Simulation summary

gaseous ZrCl3(NHtBu), name: (tert-butylamido)trichlorozirconium | ωB97X-D3(BJ) | widest angle at zirconium between Zr–Cl and Zr–N bonds: 110 °